Calculated properties

## Ca2ZrTiN4 [P4mm]
LMBJ results
remark: doubtful
electron effective mass: 0.45 electron masses

## GaAl₃BP₅ [R3m]
PBEsol results
electron effective mass: 0.22 electron masses

## C₄H₉NO₂Se [P1̄]
HSE06+D3(BJ) results
remark: doubtful
electron effective mass: 1.89 electron masses

## Rb₂LiCrH₆ [P3̄m1]
PBEsol+SOC results
electron effective mass: 1.44 electron masses

## MgCd₃SeTe₃ [R3m]
PBEsol results
electron effective mass: 0.08 electron masses

## In7N2P5 [I-4m2]
LAK results
electron effective mass: 0.05 electron masses

## BaAl₂ZrO₆ [R3̄]
revTPSS results
electron effective mass: 0.62 electron masses

## MgMoN₂ [P6₃mc]
WC results
remark: doubtful: the gap is so narrow that the bands may be inverted
electron effective mass: 0.54 electron masses

## Zn₂AlBiO₆ [R3]
r2SCAN results
electron effective mass: 0.25 electron masses

## C₆H₆S₆ [P2₁/c], 3 GPa
TASK results
electron effective mass: 1.43 electron masses

## MoSbF6 [R-3]
mBJ results
electron effective mass: 0.92 electron masses

## Ga5P3As2 [C2], -3% biaxial strain in the (010) plane, other dimensions held
PBEsol results
electron effective mass: 0.30 electron masses

## MgCdZnSe₃ [P6₃mc]
TASK results
electron effective mass: 0.19 electron masses

## Sb₂S₂Se [R3m]
rev-vdW-DF2 results
remark: doubtful
electron effective mass: 0.55 electron masses

## BiS2 [C2/m], +0.8% uniaxial strain along [001]
rev-vdW-DF2 results
electron effective mass: 0.38 electron masses

## C₁₂H₁₄Cl₄N₄O₂Pt [P1̄], 4.5 GPa
LDA results
electron effective mass: 2.29 electron masses

## Ba₂InGaO₅ [Cm], under biaxial strain of +1% in the (001) plane, other dimensions fixed
mBJ results
electron effective mass: 0.44 electron masses

## monoclinic Cu₂SiS₃, +1.5% biaxial strain parallel to (001)
r²SCAN+D3(BJ)-ATM results
electron effective mass: 0.26 electron masses

## C4H10Br2CuN10 [P-1]
HSEsol results
remark: doubtful
electron effective mass: 7.19 electron masses

## 3R-MoS₂ [R3m], applied [112̄0]–[0001] shear of +6.75%
TASK results
remark: doubtful
electron effective mass: 0.62 electron masses
measured: MoS2 (P63/mmc): electron mass 0.85 m_e (approximate, electron-doped surface layer, density of order 1e13 cm-2, ARPES)

## C8H4As2 [P21/c], at 4 GPa
r²SCAN+D4 results
electron effective mass: 0.57 electron masses

## alpha-CF₄, 1 GPa
PBEsol+D3(BJ) results
electron effective mass: 1.63 electron masses

## C₉H₆AuClN₃PS₃ [P1̄], 6 GPa
r²SCAN+D3(BJ) results
remark: doubtful: the cell isn't fully relaxed
electron effective mass: 3.37 electron masses

## PbZnS₂O₈ [P3̄]
TASK results
electron effective mass: 0.98 electron masses